Calculated properties

| crystal | space group | case | functional | remark | result |
|---|---|---|---|---|---|
| trigonal Cs₆Te₂SeS | P3, trigonal | keeping the Fr₆Te₂SeS lattice | PET-MAD-S 1.6 (machine-learned potential) | without LO-TO splitting | maximum zone-center phonon frequency (no LO-TO splitting) 382 cm-1 |
| tetragonal CrNi₄ | I4/m, tetragonal | - | DFT-LDA | - | formation energy -0.04 eV/atom |